| Crystal | Symmetry | Theory | Result |
|---|---|---|---|
| L12 Pd3Pt | Pm-3m | WC | shear modulus (Hill average) 58.88 GPa; Young's modulus (Hill average) 162.6 GPa; energy of mixing from Pt and Pd in the Fm-3m structure -21.57 meV/atom; Poisson's ratio (Hill average) 0.381; longitudinal speed of sound in a polycrystal 4.592 km/s; transverse speed of sound in a polycrystal 2.015 km/s |
| LiNaN$_2$O$_6$ | R$\bar{3}$ | GGA-PBEsol | shear modulus (Hill average) 19.82 GPa; Young's modulus (Hill average) 50.25 GPa; highest zone-centre vibration of the computed cell 1408 cm⁻¹; energy of mixing from NaNO3 and LiNO3 in the R-3c structure 1.148 meV/atom; Poisson's ratio (Hill average) 0.268; longitudinal speed of sound in a polycrystal 5.138 km/s |